Relaxed structures from a DFT study of these cases:
- a Si dangling bond (backed by three N) with added F near the interface of Si3N4 on GaN(1-100)
- a Si dangling bond (backed by three N) near the interface of Si3N4 on GaN(1-100)

They can include metastable forms and reference structures, such as a clean host or a free molecule. Learned potentials proposed many of the starting structures, and made any amorphous part.

A periodic cell (FGa80H18N150Si50, net moment 1 μB), relaxed in r2SCAN:
299
Lattice="12.7344 0 0 0 10.3688 0 -0.7444 -0.0573 24.4299" pbc="T T T"
Ga 4.687 2.41 0.446
Ga 10.932 2.433 0.532
Ga 7.781 2.589 0.453
N 4.551 4.458 0.548
N 1.413 9.588 0.621
Ga 1.458 2.502 0.664
N 1.287 4.551 0.701
N 7.688 4.606 0.711
N 10.83 9.681 0.694
N 10.821 4.45 0.763
N 4.731 9.683 0.84
Ga 1.26 7.671 0.915
Ga 4.551 7.74 0.91
Ga 10.825 7.719 0.939
Ga 7.705 7.71 0.955
N 7.763 9.648 0.978
N 9.333 1.944 1.548
Ga 12.528 10.322 1.523
N 3.091 1.917 1.596
N 12.535 1.907 1.557
N 6.249 1.984 1.581
Ga 2.947 5.123 1.585
Ga 3.03 10.325 1.635
Ga 9.345 0.007 1.742
Ga 6.1 5.121 1.696
Ga 12.434 5.13 1.707
N 2.908 7.075 1.741
Ga 6.213 0.047 1.791
Ga 9.27 5.132 1.753
N 6.093 7.059 1.831
N 9.269 7.071 1.881
N 12.403 7.089 1.857
Ga 12.518 2.532 3.44
Ga 3.02 2.551 3.444
Ga 9.335 2.551 3.449
N 2.965 4.506 3.445
N 12.521 9.711 3.424
Ga 6.178 2.566 3.456
N 6.125 4.505 3.518
N 12.488 4.483 3.522
N 2.974 9.69 3.47
N 9.302 4.491 3.558
Ga 2.935 7.728 3.563
Ga 6.122 7.747 3.616
Ga 12.472 7.754 3.627
N 6.162 9.708 3.584
N 9.35 9.709 3.557
Ga 9.304 7.748 3.651
N 1.398 1.925 4.368
N 4.588 1.926 4.41
N 7.757 1.929 4.414
N 10.933 1.921 4.395
Ga 1.369 5.135 4.41
Ga 4.531 5.15 4.435
Ga 1.374 10.341 4.38
Ga 4.549 10.344 4.442
Ga 10.958 10.342 4.427
Ga 10.906 5.138 4.469
Ga 7.712 5.151 4.47
N 1.351 7.093 4.481
N 4.518 7.103 4.492
N 7.704 7.101 4.529
N 10.895 7.093 4.537
Ga 7.757 10.35 4.473
Ga 1.387 2.556 6.236
N 1.376 9.698 6.226
Ga 4.572 2.568 6.262
Ga 7.748 2.565 6.272
Ga 10.934 2.551 6.261
N 1.382 4.509 6.257
N 4.551 4.519 6.274
N 7.721 4.511 6.297
N 10.912 4.5 6.301
Ga 1.364 7.739 6.304
Ga 7.717 7.747 6.345
Ga 10.905 7.737 6.349
Ga 4.539 7.751 6.318
N 4.544 9.706 6.269
N 7.75 9.701 6.286
N 10.951 9.695 6.265
Ga 6.148 -0.015 7.167
N -0.196 1.916 7.185
N 2.974 1.933 7.184
N 6.156 1.94 7.21
N 9.345 1.921 7.195
Ga -0.213 5.134 7.198
Ga 9.311 5.14 7.229
Ga 2.965 5.154 7.208
Ga 6.135 5.159 7.227
N 2.95 7.107 7.224
N 6.123 7.113 7.247
N 9.303 7.093 7.247
N 12.511 7.089 7.22
Ga -0.193 10.33 7.188
Ga 2.95 10.346 7.178
Ga 9.353 10.336 7.174
Ga -0.186 2.535 9.048
Ga 2.986 2.585 9.034
N -0.205 4.486 9.032
Ga -0.238 7.725 9.045
Ga 2.956 7.757 9.049
N -0.178 9.681 9.024
N 2.963 9.713 9.009
N 6.153 9.725 8.977
N 9.346 9.68 8.983
Ga 6.165 2.594 9.069
Ga 9.348 2.552 9.051
N 2.988 4.533 9.053
N 6.145 4.537 9.064
N 9.295 4.499 9.066
Ga 9.285 7.726 9.079
Ga 6.132 7.771 9.079
Ga 4.569 0.036 9.872
Ga 7.759 -0.017 9.875
Ga 10.915 5.094 9.947
N 10.893 7.047 9.934
N 1.356 7.094 9.947
Ga 10.938 10.289 9.906
N 1.423 1.91 9.99
N 7.763 1.946 9.997
N 10.953 1.875 9.964
N 4.557 1.995 10.01
Ga 1.382 5.134 9.963
Ga 4.578 5.179 10.023
Ga 7.71 5.157 10.046
N 4.535 7.131 9.99
N 7.694 7.108 10.041
Ga 1.401 10.325 9.994
N 7.764 9.687 11.642
N 4.62 9.786 11.643
N 10.909 4.4 11.749
N 10.951 9.585 11.685
Ga 1.469 2.528 11.836
Ga 10.987 2.458 11.822
N 1.414 4.473 11.784
Ga 10.836 7.645 11.757
Ga 1.307 7.739 11.754
Ga 4.492 7.829 11.794
Ga 7.805 2.602 11.86
Ga 4.571 2.682 11.876
N 4.612 4.628 11.89
N 7.662 4.553 11.906
Ga 7.651 7.763 11.901
N 1.441 9.695 11.853
Ga 6.23 0.055 12.543
N 6.181 1.976 12.65
N -0.299 6.964 12.623
Ga 9.368 10.149 12.619
N -0.085 1.845 12.745
Ga -0.227 4.961 12.707
N 2.861 7.115 12.719
Ga -0.222 10.244 12.746
Ga 3.145 -0.019 12.769
N 9.394 1.739 12.781
Ga 9.339 4.963 12.781
Ga 2.944 5.18 12.773
N 9.276 6.946 12.768
N 6.006 7.381 12.949
N 3.044 1.944 12.981
Ga 6.123 5.313 13.056
H 6.17 2.154 13.657
N 3.85 9.19 14.147
H 11.967 9.885 14.13
Si 2.681 8.004 14.248
N 8.973 9.204 14.212
N -0.303 4.027 14.339
Si -0.288 7.421 14.289
N 9.305 3.89 14.363
N 3.153 4.376 14.43
Si 9.286 7.542 14.448
Si 5.455 8.575 14.383
N 6.386 9.983 14.37
Si 9.597 2.2 14.497
Si -0.086 2.369 14.459
N 1.059 8.455 14.617
Si 2.922 2.682 14.659
N 6.015 5.032 15.003
N 10.893 7.515 14.964
N 11.179 1.774 15.12
Si 7.887 10.055 15.189
N 1.417 2.135 15.399
N 0.313 6.266 15.378
Si 4.467 4.465 15.541
N 8.427 6.335 15.503
H 11.173 0.859 15.555
N 8.599 1.243 15.611
N 2.891 7.187 15.721
N 4.287 2.693 15.803
Si 9.185 4.693 15.848
Si -0.348 4.815 15.833
N 5.572 7.611 15.79
H 10.952 7.308 15.956
Si 6.757 6.334 16.052
Si 1.275 7.424 16.087
H 7.329 3.527 16.47
N 10.789 4.838 16.499
N 7.693 9.061 16.551
H 6.709 8.872 16.721
Si 4.19 7.182 16.756
N 8.265 3.566 16.874
N 2.288 0.128 16.979
N 4.274 5.417 17.007
H 1.591 4.881 17.113
Si 1.648 1.73 17.152
N 0.648 4.521 17.231
Si 8.679 1.891 17.281
Si 4.462 2.239 17.456
N 0.759 7.99 17.544
H 9.931 9.761 17.521
Si 1.04 9.689 17.783
N 6.628 6.266 17.921
Si 8.57 9.472 17.938
N 12.03 9.939 17.904
N 4.856 0.646 17.996
N 2.875 2.528 18.136
Si 10.88 5.325 18.108
N 5.646 3.322 18.232
N 3.853 8.112 18.185
N 7.801 0.688 18.277
N 0.244 2.011 18.262
N 10.127 2.124 18.266
Si 5.373 5.108 18.271
N 10.913 7.01 18.277
Si 12.056 8.216 18.447
Si 3.472 9.9 18.479
Si 11.523 1.045 18.679
Si 0.38 3.701 18.711
H 2.336 6.165 18.808
Si 6.265 0.307 18.995
N 9.345 5.117 18.962
N 8.537 8.077 18.955
N 11.59 4.22 19.25
Si 6.932 7.524 19.245
N 1.88 9.797 19.242
N 6.171 9.022 19.307
Si 9.97 3.517 19.405
Si 9.572 6.819 19.387
Si 3.399 6.958 19.428
N 4.722 5.797 19.746
Si 2.78 2.868 19.844
Si 5.845 2.763 19.881
N 1.584 4.16 19.912
H 7.493 4.428 19.932
H 5.386 8.943 19.942
N -0.256 8.313 20.089
F 4.022 10.059 20.106
N 11.043 0.461 20.355
N 6.188 1.205 20.503
N 4.34 3.192 20.501
Si 1.376 8.845 20.511
N 6.942 3.887 20.604
N 2.697 7.722 20.816
N 9.442 2.833 20.928
H 12.09 3.291 20.902
N 2.096 1.79 20.974
N 9.959 6.849 21.021
N 6.874 7.231 20.974
Si 4.786 4.728 21.128
H 2.673 0.995 21.212
H 10.671 6.147 21.243
Si 11.822 9.482 21.168
H 6.891 6.266 21.265
N -0.64 2.496 21.535
Si 1.733 4.956 21.457
Si 10.589 1.696 21.554
N 0.646 9.719 21.826
Si 8.013 3.238 21.877
N 3.33 5.05 21.92
Si 0.952 2.268 22.138
Si 5.904 1.013 22.272
H 11.527 3.905 22.44
N 1.174 6.339 22.41
Si 9.751 7.806 22.388
Si 6.912 8.265 22.421
Si 2.585 7.472 22.523
N 10.941 9.042 22.537
N 1.14 3.882 22.629
N 8.488 9.022 22.637
N 5.572 4.833 22.707
N 5.738 9.592 22.665
N 7.12 2.109 22.918
N 8.438 4.599 22.866
N 11.425 4.83 22.864
N 2.676 9.18 23.103
N 10.127 1.309 23.194
N 4.434 1.262 23.29
Si 0.3 5.168 23.448
Si 4.062 5.261 23.447
Si 1.19 10.05 23.385
Si 9.804 10.008 23.387
Si 6.985 5.33 23.531
Si 4.182 9.932 23.509
N 1.006 1.36 23.559
Si 9.931 5.148 23.593
N 6.872 7.029 23.636
N 9.872 6.811 23.744
N 3.728 6.901 23.654
H -0.03 6.781 24.101
H 6.957 9.85 24.422

A periodic cell (FGa80H18N150Si50, charge -1), relaxed in r2SCAN:
299
Lattice="12.7344 0 0 0 10.3688 0 -0.7444 -0.0573 24.4299" pbc="T T T"
Ga 4.678 2.43 0.436
Ga 7.77 2.604 0.439
Ga 10.921 2.445 0.522
N 4.553 4.473 0.544
N 1.415 9.598 0.644
Ga 1.443 2.533 0.679
N 1.282 4.587 0.711
N 7.688 4.619 0.713
N 10.83 9.693 0.696
N 10.818 4.466 0.761
Ga 1.275 7.682 0.917
Ga 10.826 7.733 0.934
Ga 4.544 7.765 0.932
N 4.727 9.703 0.857
Ga 7.705 7.724 0.965
N 7.758 9.663 0.981
N 9.323 1.958 1.547
Ga 12.53 10.339 1.517
N 3.084 1.936 1.597
N 12.516 1.925 1.573
N 6.243 2.002 1.583
Ga 2.946 5.138 1.578
Ga 3.022 10.343 1.635
Ga 9.345 0.022 1.736
Ga 6.096 5.136 1.69
Ga 9.27 5.144 1.747
Ga 12.433 5.146 1.698
Ga 6.209 0.067 1.791
N 2.911 7.087 1.766
N 6.095 7.073 1.844
N 9.272 7.083 1.885
N 12.404 7.102 1.851
Ga 12.507 2.546 3.44
Ga 3.016 2.564 3.441
Ga 9.329 2.563 3.442
N 2.964 4.517 3.449
N 12.516 9.722 3.428
Ga 6.174 2.579 3.452
N 6.121 4.518 3.518
N 12.482 4.497 3.523
N 2.971 9.705 3.478
N 9.299 4.502 3.558
Ga 2.932 7.741 3.572
Ga 6.122 7.759 3.621
Ga 12.47 7.764 3.619
N 6.161 9.721 3.589
N 9.347 9.721 3.556
Ga 9.303 7.759 3.65
N 1.391 1.936 4.369
N 4.585 1.937 4.411
N 7.752 1.939 4.415
N 10.923 1.931 4.4
Ga 1.365 5.144 4.404
Ga 4.528 5.161 4.432
Ga 1.368 10.352 4.378
Ga 4.546 10.355 4.441
Ga 10.955 10.352 4.424
Ga 7.755 -0.008 4.471
Ga 10.903 5.148 4.465
Ga 7.709 5.161 4.465
N 1.345 7.102 4.485
N 4.517 7.113 4.501
N 7.704 7.111 4.533
N 10.895 7.103 4.537
Ga 1.382 2.563 6.232
N 1.37 9.705 6.228
Ga 4.568 2.575 6.259
Ga 7.745 2.571 6.269
Ga 10.928 2.558 6.26
N 1.376 4.515 6.257
N 4.548 4.526 6.275
N 7.718 4.518 6.296
N 10.907 4.507 6.301
Ga 1.358 7.745 6.303
Ga 10.902 7.743 6.346
Ga 4.536 7.758 6.321
Ga 7.716 7.754 6.344
N 4.541 9.713 6.271
N 7.748 9.708 6.286
N 10.947 9.701 6.265
Ga 6.145 -0.01 7.165
N -0.202 1.92 7.185
N 2.969 1.937 7.182
N 6.152 1.944 7.209
N 9.339 1.925 7.196
Ga -0.218 5.137 7.196
Ga 9.308 5.144 7.228
Ga 2.96 5.158 7.205
Ga 6.133 5.164 7.224
N 2.945 7.111 7.223
N 6.122 7.117 7.247
N 9.301 7.097 7.247
N 12.505 7.093 7.22
Ga -0.198 10.335 7.187
Ga 9.349 10.341 7.174
Ga 2.945 10.351 7.175
Ga -0.193 2.534 9.047
Ga 2.98 2.585 9.03
N -0.211 4.485 9.031
Ga -0.245 7.724 9.044
Ga 2.95 7.757 9.046
N -0.184 9.68 9.023
N 2.957 9.712 9.007
N 6.151 9.725 8.975
N 9.342 9.679 8.983
Ga 6.162 2.594 9.066
Ga 9.343 2.552 9.051
N 2.982 4.533 9.051
N 6.144 4.536 9.061
N 9.291 4.499 9.066
Ga 9.282 7.725 9.079
Ga 6.13 7.77 9.078
Ga 4.564 0.034 9.867
Ga 7.755 -0.018 9.874
N 10.888 7.043 9.934
N 1.35 7.09 9.942
Ga 10.934 10.286 9.909
N 1.417 1.907 9.985
N 7.759 1.944 9.996
N 10.947 1.872 9.964
N 4.553 1.992 10.003
Ga 1.375 5.131 9.963
Ga 10.911 5.091 9.951
Ga 4.575 5.176 10.016
Ga 7.708 5.154 10.047
N 4.531 7.128 9.979
N 7.692 7.105 10.038
Ga 1.395 10.322 9.992
N 7.761 9.681 11.638
N 4.615 9.778 11.636
N 10.948 9.577 11.686
Ga 10.979 2.45 11.825
Ga 1.462 2.519 11.833
N 10.903 4.392 11.751
N 1.406 4.464 11.781
Ga 10.83 7.635 11.76
Ga 1.296 7.73 11.75
Ga 4.488 7.821 11.783
N 1.433 9.687 11.849
Ga 7.802 2.594 11.862
Ga 4.566 2.673 11.87
N 7.661 4.545 11.905
N 4.61 4.619 11.879
Ga 7.651 7.757 11.9
Ga 6.225 0.046 12.541
N 6.174 1.968 12.645
N -0.305 6.948 12.619
Ga 9.363 10.138 12.623
N -0.093 1.838 12.74
Ga -0.233 4.946 12.716
N 2.856 7.101 12.699
Ga -0.227 10.236 12.75
N 9.387 1.729 12.781
Ga 9.336 4.952 12.792
Ga 2.942 5.168 12.763
N 9.272 6.934 12.766
Ga 3.14 10.335 12.764
N 6.002 7.368 12.93
N 3.038 1.929 12.966
Ga 6.122 5.301 13.05
H 6.16 2.143 13.653
N 3.841 9.168 14.135
H 11.967 9.881 14.135
Si 2.671 7.982 14.229
N 8.971 9.189 14.208
N -0.313 4.017 14.348
Si -0.292 7.394 14.289
N 9.308 3.876 14.371
N 3.161 4.353 14.41
Si 5.452 8.558 14.365
N 6.374 9.97 14.362
Si 9.589 2.184 14.505
Si -0.093 2.36 14.457
Si 9.283 7.531 14.45
Si 2.919 2.664 14.645
N 1.053 8.433 14.601
N 6.023 5.002 14.989
N 10.891 7.493 14.962
N 11.174 1.757 15.115
Si 7.878 10.036 15.181
N 1.413 2.128 15.38
N 0.311 6.246 15.381
Si 4.476 4.426 15.521
N 8.432 6.315 15.498
H 11.171 0.848 15.563
N 8.588 1.224 15.611
N 2.881 7.149 15.687
N 5.568 7.571 15.749
N 4.292 2.659 15.777
Si 9.193 4.673 15.863
Si -0.342 4.796 15.858
H 10.95 7.261 15.947
Si 6.765 6.314 16.046
Si 1.272 7.41 16.08
H 7.332 3.508 16.454
N 10.794 4.834 16.516
N 7.678 9.023 16.529
Si 4.193 7.117 16.702
H 6.69 8.866 16.704
N 2.23 0.077 16.879
N 8.26 3.547 16.877
N 4.26 5.37 16.981
Si 1.64 1.728 17.137
H 1.601 4.856 17.125
Si 8.665 1.869 17.288
N 0.655 4.507 17.255
Si 4.441 2.205 17.44
N 0.748 7.983 17.532
H 9.917 9.706 17.53
Si 1.024 9.68 17.805
N 4.871 0.541 17.863
N 6.602 6.247 17.899
Si 8.543 9.439 17.925
N 12.029 9.931 17.919
N 2.866 2.481 18.108
Si 10.898 5.313 18.134
N 3.844 8.09 18.09
Si 3.437 9.857 18.119
N 0.247 1.983 18.242
N 5.614 3.278 18.245
N 7.779 0.644 18.27
N 10.117 2.105 18.258
Si 5.354 5.074 18.257
N 10.893 7.013 18.292
Si 12.055 8.202 18.455
Si 11.521 1.046 18.687
Si 0.442 3.671 18.759
H 2.303 6.194 18.864
Si 6.233 0.289 18.985
N 9.354 5.106 18.968
N 8.456 8.057 18.951
N 11.607 4.185 19.247
N 2.023 9.758 19.196
Si 6.845 7.515 19.276
Si 9.972 3.498 19.401
Si 9.53 6.814 19.377
Si 3.404 6.987 19.412
N 6.051 9.023 19.404
N 4.741 5.841 19.708
Si 2.876 2.554 19.939
Si 5.82 2.779 19.924
N 1.645 4.06 19.936
H 7.516 4.398 19.893
F 3.748 1.019 19.999
N -0.197 8.342 20.072
H 5.328 8.967 20.117
N 11.065 0.481 20.362
N 6.203 1.203 20.487
Si 1.445 8.871 20.502
N 4.355 3.25 20.584
N 6.944 3.914 20.59
N 2.812 7.821 20.816
N 9.399 2.812 20.903
H 12.017 3.313 20.938
N 9.947 6.875 21.006
N 6.861 7.224 21.002
N 1.867 1.768 21.051
Si 4.778 4.795 21.124
H 10.668 6.179 21.223
Si 11.854 9.5 21.162
H 2.24 0.864 21.268
H 6.979 6.263 21.286
Si 1.77 4.903 21.442
Si 10.557 1.704 21.562
N 11.974 2.602 21.663
N 0.675 9.711 21.821
Si 8 3.257 21.865
N 3.35 5.219 21.898
Si 0.831 2.337 22.219
Si 5.881 1.029 22.261
N 1.157 6.359 22.336
Si 9.752 7.827 22.378
Si 6.906 8.274 22.434
H 11.538 3.926 22.475
Si 2.607 7.423 22.497
N 10.944 9.064 22.523
N 8.484 9.036 22.636
N 1.213 3.905 22.703
N 5.579 4.86 22.709
N 5.718 9.599 22.652
N 7.098 2.129 22.907
N 8.444 4.612 22.865
N 11.443 4.883 22.879
N 2.669 9.176 23.125
N 10.079 1.317 23.203
N 4.428 1.267 23.306
Si 0.328 5.205 23.415
Si 4.071 5.297 23.442
Si 9.798 10.016 23.385
Si 1.182 10.057 23.393
Si 6.989 5.347 23.532
Si 4.164 9.938 23.515
N 0.894 1.355 23.596
Si 9.944 5.173 23.587
N 9.857 6.836 23.739
N 3.731 6.927 23.695
N 6.878 7.045 23.653
H 0.045 6.852 24.066
H 6.953 9.864 24.425

A periodic cell (FGa80H18N150Si50, charge -1), relaxed in r2SCAN:
299
Lattice="12.7344 0 0 0 10.3688 0 -0.7444 -0.0573 24.4299" pbc="T T T"
H 7.716 9.922 0.004
Ga 7.794 2.602 0.449
Ga 4.69 2.449 0.453
Ga 10.944 2.441 0.524
N 4.576 4.504 0.541
N 1.426 9.623 0.617
Ga 1.473 2.553 0.688
N 1.301 4.595 0.723
N 7.706 4.617 0.711
N 10.845 9.688 0.709
N 10.837 4.463 0.76
Ga 1.276 7.707 0.915
Ga 10.839 7.731 0.945
Ga 4.566 7.779 0.939
N 4.742 9.719 0.872
Ga 7.723 7.724 0.968
N 7.774 9.663 0.99
Ga 12.544 10.343 1.519
N 12.545 1.929 1.566
N 3.108 1.954 1.619
N 6.261 2.008 1.582
N 9.344 1.957 1.552
Ga 2.964 5.154 1.583
Ga 3.031 10.361 1.636
Ga 9.362 0.021 1.744
Ga 6.118 5.143 1.695
Ga 9.288 5.142 1.747
Ga 12.447 5.152 1.705
N 2.919 7.105 1.75
Ga 6.229 0.073 1.804
N 6.112 7.079 1.849
N 9.285 7.08 1.892
N 12.418 7.109 1.864
Ga 12.524 2.548 3.439
Ga 9.345 2.563 3.444
N 12.53 9.727 3.428
Ga 3.031 2.575 3.456
Ga 6.188 2.583 3.456
N 2.978 4.529 3.45
N 6.135 4.521 3.519
N 12.495 4.498 3.526
N 2.98 9.711 3.475
N 9.312 4.502 3.557
Ga 2.941 7.748 3.568
Ga 6.136 7.763 3.627
Ga 12.481 7.77 3.629
N 6.174 9.725 3.596
N 9.36 9.72 3.562
Ga 9.316 7.759 3.656
Ga 4.556 -0.01 4.442
N 1.405 1.941 4.371
N 4.601 1.94 4.413
N 7.767 1.94 4.411
N 10.94 1.931 4.396
Ga 1.376 5.149 4.407
Ga 4.541 5.167 4.434
Ga 1.38 10.357 4.382
Ga 10.968 10.353 4.428
Ga 7.77 -0.007 4.477
Ga 10.915 5.148 4.468
Ga 7.724 5.162 4.466
N 1.358 7.107 4.484
N 4.526 7.119 4.495
N 7.717 7.111 4.536
N 10.906 7.103 4.542
Ga 1.389 2.563 6.234
N 1.376 9.705 6.228
Ga 4.58 2.576 6.26
Ga 7.757 2.57 6.266
Ga 10.939 2.556 6.259
N 1.384 4.515 6.255
N 4.556 4.527 6.272
N 7.729 4.517 6.292
N 10.915 4.505 6.3
Ga 1.366 7.746 6.305
Ga 4.542 7.758 6.32
Ga 7.726 7.753 6.348
N 4.548 9.713 6.269
N 7.76 9.706 6.289
N 10.956 9.699 6.267
Ga 10.91 7.742 6.351
Ga 6.154 -0.012 7.163
N -0.194 1.917 7.183
N 2.978 1.935 7.174
N 6.164 1.941 7.199
N 9.35 1.922 7.19
Ga -0.211 5.135 7.197
Ga 9.317 5.141 7.228
Ga 2.968 5.157 7.203
Ga 6.142 5.163 7.219
N -0.221 7.09 7.221
N 2.952 7.11 7.22
N 6.128 7.116 7.242
Ga -0.192 10.332 7.193
Ga 2.951 10.35 7.174
Ga 9.36 10.338 7.18
N 9.311 7.094 7.25
Ga -0.19 2.527 9.046
Ga 9.349 2.546 9.046
Ga 2.985 2.58 9.021
N -0.209 4.479 9.029
N 2.985 4.529 9.044
N 6.15 4.531 9.049
Ga -0.242 7.719 9.047
Ga 2.95 7.753 9.046
N -0.184 9.674 9.026
N 2.958 9.707 9.001
N 6.159 9.72 8.97
N 9.351 9.673 8.987
Ga 6.172 2.589 9.054
N 9.296 4.493 9.061
Ga 9.288 7.72 9.084
Ga 6.133 7.767 9.074
Ga 4.568 0.028 9.856
Ga 10.913 5.085 9.95
N 10.893 7.038 9.942
N 1.35 7.085 9.945
Ga 7.762 10.343 9.876
Ga 10.938 10.275 9.926
N 1.423 1.898 9.97
N 7.764 1.937 9.986
N 10.948 1.861 9.957
N 4.563 1.985 9.979
Ga 1.379 5.126 9.959
Ga 7.71 5.148 10.04
Ga 4.582 5.173 10.002
N 4.533 7.123 9.97
N 7.694 7.099 10.032
Ga 1.396 10.313 9.992
N 7.764 9.67 11.639
N 4.614 9.767 11.619
N 10.897 4.38 11.744
N 10.951 9.565 11.709
Ga 10.97 2.438 11.815
Ga 1.468 2.509 11.816
Ga 4.58 2.668 11.837
N 1.409 4.451 11.772
Ga 10.836 7.622 11.774
Ga 1.284 7.719 11.759
Ga 4.479 7.812 11.777
N 1.426 9.68 11.847
Ga 7.805 2.586 11.852
N 7.656 4.537 11.892
N 4.618 4.613 11.857
Ga 7.646 7.747 11.895
Ga 6.22 0.038 12.526
N 6.178 1.96 12.626
N -0.306 6.912 12.635
Ga 9.358 10.121 12.646
N -0.1 1.851 12.712
Ga -0.235 4.926 12.705
Ga 2.95 5.162 12.739
N 2.849 7.087 12.691
Ga 3.138 10.323 12.748
N 9.376 1.716 12.772
Ga 9.329 4.944 12.778
N 9.266 6.926 12.761
Ga -0.222 10.237 12.771
N 3.068 1.922 12.915
N 5.996 7.356 12.918
Ga 6.117 5.291 13.047
H 6.162 2.136 13.633
N 3.819 9.146 14.107
Si 2.645 7.963 14.229
N 8.933 9.171 14.233
H 11.996 9.945 14.174
N 9.264 3.866 14.349
Si -0.296 7.334 14.316
Si 5.426 8.545 14.343
N 6.338 9.967 14.345
Si -0.104 2.37 14.424
N -0.33 4.035 14.354
N 3.199 4.344 14.377
Si 9.27 7.517 14.443
Si 9.565 2.174 14.496
Si 2.951 2.659 14.582
N 1.023 8.399 14.583
N 10.878 7.476 14.945
N 6.023 4.987 14.992
N 11.154 1.776 15.077
N 1.449 2.132 15.245
Si 7.83 10.029 15.186
Si 4.476 4.415 15.523
N 0.285 6.239 15.49
N 8.407 6.319 15.49
H 11.192 0.938 15.642
N 8.551 1.219 15.607
N 2.845 7.149 15.692
N 5.526 7.549 15.718
N 4.254 2.646 15.804
Si 9.137 4.661 15.836
Si -0.395 4.774 15.881
Si 6.742 6.322 16.036
H 10.934 7.404 15.958
Si 1.247 7.461 16.126
H 7.282 3.497 16.425
N 10.73 4.803 16.512
N 7.546 9.045 16.544
Si 4.161 7.118 16.691
H 6.553 8.927 16.704
N 2.274 0.014 16.784
Si 1.63 1.64 16.943
N 8.205 3.545 16.856
N 4.236 5.366 16.974
H 1.571 4.557 17.065
Si 8.608 1.873 17.285
N 0.602 4.313 17.264
H 9.776 9.747 17.394
N 0.112 1.206 17.525
Si 4.352 2.221 17.486
N 0.718 8.103 17.535
Si 0.774 9.924 17.745
N 6.578 6.26 17.886
Si 8.457 9.451 17.911
Si 3.308 9.826 18.048
N 4.717 0.593 18.054
N 2.748 2.502 18.124
Si 10.749 5.305 18.114
N 3.844 8.108 18.074
N 11.675 9.667 18.07
N 5.575 3.286 18.23
Si 5.338 5.089 18.242
N 7.688 0.667 18.294
N 10.075 2.098 18.264
N 10.876 6.951 18.34
Si 12.066 8.114 18.544
Si 11.399 0.887 18.593
H 2.299 6.292 18.816
Si 0.386 3.95 18.919
N 8.434 8.064 18.943
Si 6.15 0.278 19.021
N 9.24 5.084 18.984
N 1.952 9.879 19.158
N 11.522 4.286 19.268
Si 6.827 7.508 19.274
F 0.363 2.418 19.447
Si 9.942 3.487 19.428
Si 9.496 6.819 19.396
Si 3.404 7.038 19.401
N 6.027 9.008 19.423
N 4.737 5.865 19.701
Si 5.78 2.779 19.898
Si 2.732 2.935 19.85
H 7.513 4.349 19.882
N 1.686 4.396 19.941
H 5.248 8.92 20.071
N -0.14 8.275 20.158
N 11.063 0.475 20.382
N 6.003 1.186 20.515
N 4.305 3.292 20.498
Si 1.464 8.966 20.476
N 6.96 3.839 20.579
N 2.835 7.89 20.809
N 9.452 2.807 20.951
N 9.929 6.871 21.02
N 6.866 7.221 21.008
N 2.17 1.905 21.093
H 12.038 3.301 21.057
Si 4.789 4.816 21.114
H 10.67 6.19 21.209
Si 11.873 9.492 21.169
H 7.042 6.269 21.293
Si 1.8 5.059 21.529
H 2.959 1.536 21.62
Si 10.623 1.685 21.588
N 12.059 2.561 21.748
N 0.691 9.817 21.801
Si 8.026 3.237 21.876
N 3.395 5.254 21.921
Si 0.965 2.366 22.21
Si 5.891 1.023 22.291
N 1.206 6.451 22.425
Si 9.768 7.827 22.392
Si 6.924 8.272 22.441
H 11.589 3.924 22.548
Si 2.652 7.517 22.51
N 10.971 9.051 22.545
N 8.501 9.035 22.647
N 1.22 3.978 22.685
N 5.609 4.849 22.694
N 5.739 9.604 22.685
N 7.121 2.111 22.912
N 8.462 4.604 22.862
N 11.466 4.901 22.88
N 2.692 9.218 23.128
N 10.11 1.307 23.226
N 4.43 1.284 23.304
Si 4.122 5.344 23.45
Si 9.822 10.01 23.397
Si 1.218 10.109 23.368
Si 0.337 5.255 23.453
Si 7.013 5.342 23.529
Si 4.188 9.949 23.541
N 1.07 1.416 23.605
Si 9.96 5.173 23.588
N 3.802 6.985 23.679
N 6.899 7.038 23.656
N 9.865 6.832 23.752
H -0.035 6.82 24.119
